MgZrF6 (Fm-3m) / r2SCAN / EFG tensor eigenvalue V_zz for Mg 0.00 ×10²¹ V/m² / EFG tensor eigenvalue V_zz for Zr 0.00 ×10²¹ V/m² / EFG tensor eigenvalue V_zz for F 5.47 ×10²¹ V/m² / electric field gradient asymmetry η at the fluorine nucleus 0.00